SiGeC₂ (100) surface (P4̄m2), 11.0 Å layer with hydrogen surface passivation
functional: DFT (LDA)
VBM depth below vacuum: 4.82 eV

Zn₂SSe (112̄0) surface (P3m1), 7.9 Å thick film
functional: DFT (LDA)
VBM depth below vacuum: 6.01 eV

MgCdTe₂ (112̄0) surface (P3m1), 9.3 Å thick film
functional: DFT-PBE
VBM depth below vacuum: 5.64 eV

SrTe, (110)-oriented film, around 9 angstroms thick, outermost strontium swapped out for zinc
functional: DFT-PBEsol
VBM depth below vacuum: 5.71 eV

Al2PBr, sheet
functional: PBEsol+SOC
VBM depth below vacuum: 4.81 eV

Cd₂SSe (112̄0) surface (R3m), 8.4 Å thick film
functional: DFT-PBEsol
VBM depth below vacuum: 5.84 eV

GeCrTe3 (R-3), sheet, 2 layers
functional: DFT-HSE06
VBM depth below vacuum: 5.22 eV

4H-ZnS (112̄0) surface (P6₃mc), 3.8 Å thick film
functional: HSE06@PBE
VBM depth below vacuum: 7.08 eV
measured: ZnS (phase not stated): ionisation energy = 7.5 eV (photothreshold)

BiSbBr₆, free-standing 2D crystal
functional: DFT-PBE
VBM depth below vacuum: 6.88 eV

TiO₂ (010) surface (Pnma), 3.8 Å thick film
functional: DFT-HSE06
VBM depth below vacuum: 8.91 eV
measured: TiO2 (anatase, I41/amd): ionisation energy = 7.3 eV (valence band maximum relative to vacuum)

ScInN₂ (010) surface (Cm), 8.9 Å thick film
functional: r²SCAN+D3(BJ)-ATM
VBM depth below vacuum: 4.62 eV

ZrO2 (Pca21), (100) surface, 5.3 Å film
functional: r²SCAN+rVV10
remark: doubtful: the cells may differ in a second way, such as a distortion that only some of them made, so their differences needn't come from the stated change
VBM depth below vacuum: 7.66 eV